First-principles data

[rev-vdW-DF2] Al(CH3CH(CH2)CH3)3Cl adsorbed on the Al-terminated Ni2Al3(10-11) surface: shortest bond from adsorbate Cl to surface Al = 2.34 Å, longest Al-C bond length within the adsorbate = 2.06 Å, longest C-C bond length within the adsorbate = 1.54 Å, Al-Cl bond length within the adsorbate = 2.49 Å